Computed values

harmonic transition-state theory on r²SCAN+rVV10//rev-vdW-DF2 run on reaction Ru(CH2CHCHCH2)(PhEt)* + O* → Ru(cyclo[C(CHCH3)CHCHCHCHCH])(CH2CHCHCH2)* + OH* on Ru(0001), PhEt: ethylbenzene (remark: the same calculation in rev-vdW-DF2 missed its lab check on barriers; a bond is so stretched that an adsorbate may be little more than its pieces; the barrier may be too low, as DFT didn't follow the whole path; the barrier may be far too high, as the path may not begin at the reactant's lowest pose) finished: log10 of the forward rate constant in s⁻¹ (200 °C, per site at unit coverages) = -6.3, log10 of the forward rate constant in s⁻¹ (300 °C, per site at unit coverages) = -3.0, log10 of the forward rate constant in s⁻¹ (400 °C, per site at unit coverages) = -0.7
rev-vdW-DF2 run on β-Si3N4(0001) with 6.0 NH2 and 6.0 NH per nm², band of the Si-N stretch of NH2 bonded to Si (mixed with the motion of the slab's own bonds; one mode per cell) at the reacting site before the step N-H* + SiCl4 → N-SiCl3* + HCl, 1.5 nm² cell finished: mean length of the stretching bonds = 1.741 Å
DFT (PBEsol) run on α-cristobalite SiO2(101) with 4.9 single silanols per nm², band of the symmetric C-H stretch of CH3 bonded to Si (3 modes per cell) at the reacting site after the step O-H* + SiMe3(NMe2) → O-SiMe3* + HNMe2, 1.6 nm² cell (remark: the product may have lower forms) finished: mean length of the stretching bonds = 1.104 Å
PBEsol ΔSCF on r²SCAN+rVV10 geometries run on clean AlN(10-10) slab, C atom (in C9H17HfN2; bonded to H, 2 C and Hf; one of 5 alike) of reacted HfCp(NMe2)3 (split into C9H17HfN2 (on Al and N) and C2H6N (on Al)), areal coverage of 0.59 per square nanometer (remark: its lab check passed, but had no case like this; other products may be lower) finished: core-level C 1s binding energy (from the vacuum level of the adsorbate-free surface, calibrated to one measured line) = 290.11 eV
hybrid DFT (HSE06) run on DB_As (back bonds to two Ga) near the interface between Al2O3 and (001)-oriented GaAs with As termination, 0.7 Å into the GaAs from interface 1, the upper As-terminated (001) face of GaAs against Al2O3, total charge 0, reaction: As-H → bare As + H on a nearby anion (remark: one path at one site in one model; the atom ends bonded to another, not bare; not checked against measurements) finished: reverse barrier = 0.36 eV, reaction energy (final less initial state) = 1.12 eV
r²SCAN+rVV10 run on hydroxylated tetragonal SrTiO3(001) (SrO termination, reconstructed) with Sr-Sr bridging OH and lattice OH, after replacing 1.7 OH per nm² with F, removal of one surface atom as SrF2(g), A = 1.21 nm² per surface cell (remark: not checked against measurements; an upper bound) finished: removal energy (at the easiest site found, with any ligands taken from the surface) = 4.82 eV
hybrid DFT (HSE06) run on diamond cubic Si [Fd-3m], Sn on Si's site next to Te on Si's site, in its lowest form at each charge finished: change in formation energy at a hydrostatic volume change of -1.5% (charge +2, Fermi level at the valence band top) = 230 meV, change in formation energy at a hydrostatic volume change of +1.5% (charge +2, Fermi level at the valence band top) = -223 meV, change in formation energy at -2% biaxial strain in the (001) plane in the most favourable orientation (charge +2, Fermi level at the valence band top) = 568 meV, change in formation energy at +2% biaxial strain in the (001) plane in the most favourable orientation (charge +2, Fermi level at the valence band top) = -46 meV, change in formation energy at -1% strain under uniaxial stress along [110] in the most favourable orientation (charge +2, Fermi level at the valence band top) = 230 meV, change in formation energy at +1% strain under uniaxial stress along [110] in the most favourable orientation (charge +2, Fermi level at the valence band top) = -16 meV
DFT (r2SCAN) run on a-In–Ga–Zn–O with cation ratio In:Ga:Zn = 2:1:1, O atom (bonded to 2 In and 2 Zn; 2.68 Å from the defect) at an O vacancy (charge 0; the missing O was bonded to 2 In, 1 Ga and 1 Zn; nearest metals Ga at 2.2 Å, Zn at 2.2 Å, In at 2.3 Å, In at 2.6 Å and In at 3.0 Å) (remark: such values missed their lab check; a learned potential made the glass; includes a lasting rearrangement of the glass) finished: quadrupole coupling C_Q of ¹⁷O = 2.35 MHz, field-gradient asymmetry η = 0.28
HSE06 ΔSCF on r²SCAN+rVV10 geometries run on hydroxylated hexagonal La2O3(0001) (10.0 OH/nm²), surface O atom (bonded to 3 La, and to Al of the adsorbate; 0.4 Å below the adsorbate-free surface's top heavy atom) beside the adsorbed product of the step O-H* + O-AlMe2* → (O)2AlMe* + CH4 (earlier: AlMe3 monomer binds at O-H and loses Me as CH4), areal coverage of 0.83 per square nanometer (remark: its lab check passed, but had no case like this; one of several forms of this termination; the surface is metastable, as it has a lower form; the substrate's O line converged slowly; the product may have lower forms; a little less sure, as it converged slowly) finished: core-level O 1s binding-energy shift (relative to the substrate's own line) = 0.60 eV
ωB97X-D3(BJ) run on intermediate of the gas-phase protolysis HfI4 + (CH3)2NNH2 → Hf(CH3N(CH3)NH)I3 + HI, spin singlet, having only the reactant's H-N and the product's Hf-N among the reacting bonds finished: Hf-I distance (bond that the reaction breaks) = 4.77 Å, Hf-I Mayer bond order (bond that the reaction breaks) = 0.03, H-N distance (bond that the reaction breaks) = 1.11 Å, H-N Mayer bond order (bond that the reaction breaks) = 0.67, Hf-N distance (bond that the reaction forms) = 2.18 Å, Hf-N Mayer bond order (bond that the reaction forms) = 1.16
r²SCAN+rVV10 on r²SCAN geometries run on clean (100) surface of Si0.5Ge0.5 with a p(2×2) arrangement of buckled dimers, one impact of a neutral 35 eV Ar atom, incident along the normal, aimed at a point 0.1 Å from the highest Si atom, on a line that passes 0.10 Å from Si 0.9 Å below the top and 1.97 Å from Ge 3.1 Å below the top, slab at 0 K, at the moment of the greatest force on the projectile (remark: not checked against measurements; one trajectory, not a mean) finished: potential energy (relative to the slab at rest and the projectile far away) = 16.68 eV
DFT (r2SCAN) run on hexagonal Ti2AlC [P63/mmc], chlorine trapped by the carbon vacancy (remark: not checked against measurements) finished: log10 of the vacancies per host atom needed to trap half of the Cl (100 °C) = -32.9, log10 of the vacancies per host atom needed to trap half of the Cl (400 °C) = -18.3, log10 of the vacancies per host atom needed to trap half of the Cl (800 °C) = -11.5